formula, space group, case, method, result
ScNbInC, P-6m2, "neutral C vacancy, 32-atom cell", PBEsol, density of states N(E) averaged over approximately EF ± 0.4 eV 0.476 states/eV per atom
Al2GeSiO7, Cm, "(010) surface, 3.9 Å film", WC, electron affinity 4.44 eV